Calculations on a (110)-oriented ScRhCuAl surface [F-43m] (t_film = 8.7 Å) with DFT-PBEsol yield an electron work function of 4.0 eV.